First-principles data

r2SCAN+rVV10 gives sphalerite-type Al0.83Sc0.17N in which compensating vacancies account for 4.17% of the cation positions and 4.17% of the N positions (stress-free, one quasi-random Al38Sc8N46 cell) a V/N_cation of 22.15 Å^3.
r2SCAN+rVV10 predicts that vacancy-compensated antipolar Pbca-HfO2 (6.25 cation% La, 3.12 cation% Ce, 1.56% of O sites vacant) (stress-free, one quasi-random Hf29La2CeO63 cell) has a V/N_cation of 33.85 Å^3.